DFT results

F-decorated V_As near the interface between Al2O3 and cation-terminated In0.5Ga0.5As(001), 7.9 Å from interface 1 into the In0.5Ga0.5As, whose upper (001) face is cation-terminated and abuts Al2O3
functional: hybrid DFT (HSE06)
remark: one site in one model; shallow levels aren't counted
charge state with minimum formation energy at the In0.5Ga0.5As VBM: 2 e
equilibrium charge state with E_F at the conduction band edge of In0.5Ga0.5As: 0.00 e